crystal  space group  case  theory  remark  result
TiSi2  No. 70  Mg impurity, chemical potentials bounded by the elemental phases or spontaneous vacancy formation, competing compounds not considered  PBEsol on r2SCAN geometries  the same calculation in r2SCAN missed its lab check  equilibrium activation energy for diffusion by the Si vacancy mechanism, relative to its most stable site (Ti-rich limit) 2.57 eV; equilibrium activation energy Q for diffusion via Si vacancies in the Si-rich limit, measured from its lowest-energy site 4.42 eV
MoSi2  I4/mmm  dissolved Li, rich limits set by the pure elements or spontaneous vacancies, ignoring other compounds  optB86b-vdW on r2SCAN geometries  the same calculation in r2SCAN missed its lab check; may not be converged with the cell's size; this route is in doubt  equilibrium activation energy for diffusion by the Si vacancy mechanism, relative to its most stable site (Mo-rich limit) 2.51 eV; equilibrium activation energy Q for diffusion via Si vacancies in the Si-rich limit, measured from its lowest-energy site 3.20 eV
TaSi2  No. 180  Mg impurity, chemical potentials bounded by the elemental phases or spontaneous vacancy formation, competing compounds not considered  optB86b-vdW on r2SCAN geometries  the same calculation in r2SCAN missed its lab check  equilibrium activation energy for diffusion by the Si vacancy mechanism, relative to its most stable site (Ta-rich limit) 2.10 eV; equilibrium activation energy Q for diffusion via Si vacancies in the Si-rich limit, measured from its lowest-energy site 2.84 eV
NiSi  Pnma  dissolved Pd, rich limits set by the pure elements or spontaneous vacancies, ignoring other compounds  PBEsol on r2SCAN geometries  the same calculation in r2SCAN missed its lab check; may not be converged with the cell's size; this route is in doubt  equilibrium activation energy for diffusion by the Si vacancy mechanism, relative to its most stable site (Ni-rich limit) 2.17 eV; equilibrium activation energy Q for diffusion via Si vacancies in the Si-rich limit, measured from its lowest-energy site 5.71 eV
CoSi2  Fm-3m  dissolved Al, rich limits set by the pure elements or spontaneous vacancies, ignoring other compounds  RPBE on r2SCAN geometries  the same calculation in r2SCAN missed its lab check; this route is in doubt  equilibrium activation energy for diffusion by the Si vacancy mechanism, relative to its most stable site (Co-rich limit) 2.94 eV; equilibrium activation energy Q for diffusion via Si vacancies in the Si-rich limit, measured from its lowest-energy site 3.56 eV
WSi2  No. 139  La impurity, chemical potentials bounded by the elemental phases or spontaneous vacancy formation, competing compounds not considered  r2SCAN meta-GGA  this method missed its lab check; may not be converged with the cell's size; this route is in doubt  equilibrium activation energy for diffusion by the Si vacancy mechanism, relative to its most stable site (W-rich limit) 1.07 eV; equilibrium activation energy Q for diffusion via Si vacancies in the Si-rich limit, measured from its lowest-energy site 1.73 eV